First-principles data

Within AM05, rhombohedral SrSc2TiO6 (space group R32, #155) (remark: doubtful) is found to have a harmonic mean of the directional hole effective masses of 1.586 mₑ.

ferroelectric orthorhombic zirconia was studied in LAK, where its harmonic mean of the directional hole effective masses equals 1.960 mₑ.

rhombohedral ordered In0.6Al0.4P (space group R3m, #160) ((0001) plane strained biaxially by +1.2%) was studied in DFT-PBE, where its harmonic mean of the directional hole effective masses equals 0.214 mₑ, its ΔE vs. the undeformed cell equals 3.065 meV/atom and its mean in-plane stress σ_∥ (positive = tensile) equals 1.688 GPa.

tetragonal CuZn2ScS4 (space group I-42m, #121) was studied in PW91, where its harmonic mean of the directional hole effective masses equals 1.104 mₑ.

Within AM05, orthorhombic Nb2S5 (space group Pmmn, #59) is found to have a harmonic mean of the directional hole effective masses of 1.058 mₑ.

Within vdW-DF, monoclinic Li2InGaO4 (space group C2/m, #12) (remark: doubtful) is found to have a harmonic mean of the directional hole effective masses of 1.335 mₑ.

Within DFT (LDA), 2H-WSSe (space group P63mc, #186) ((0001) plane strained biaxially by +2%) is found to have a harmonic mean of the directional hole effective masses of 0.641 mₑ.

Within rev-vdW-DF2, tetragonal MgTiSe3 (space group P4mm, #99) (remark: doubtful) is found to have a harmonic mean of the directional hole effective masses of 0.699 mₑ.

orthorhombic ordered AlP0.25Sb0.75 (space group Amm2, #38) was studied in DFT-PBE, where its harmonic mean of the directional hole effective masses equals 0.181 mₑ.

marcasite-type osmium diantimonide was studied in GLLB-SC, where its harmonic mean of the directional hole effective masses equals 0.365 mₑ.

Within DFT-PBE, cubic MgZnAl4O8 (space group F-43m, #216) ((001) plane strained biaxially by +0.75%) (remark: doubtful) is found to have a harmonic mean of the directional hole effective masses of 1.060 mₑ.

Within DFT-PBEsol, orthorhombic Na2CdSiO4 (space group C2221, #20) (remark: doubtful) is found to have a harmonic mean of the directional hole effective masses of 3.487 mₑ.

YScAlN3 (space group Imm2) was studied in DFT-PBEsol, where its harmonic mean of the directional hole effective masses equals 0.413 mₑ.

Y2O3 (space group R-3c) was studied in DFT-PBE (remark: doubtful), where its harmonic mean of the directional hole effective masses equals 2.127 mₑ.

trigonal PbZnSb4O12 (space group P-31m, #162) was studied in DFT-PBEsol, where its harmonic mean of the directional hole effective masses equals 1.414 mₑ.

Within optB88-vdW, orthorhombic silica (SiO2) (space group Pna21, #33) (shear strain of +2.25% between the [100] and [010] directions) (remark: doubtful) is found to have a harmonic mean of the directional hole effective masses of 2.352 mₑ.